Calculated properties

DFT (PBEsol) predicts that SnSi₅C₂ (Pmm2, no. 25) (shear strain of +3.6% between the [010] and [100] directions) has a calculated band gap of 0.00 eV.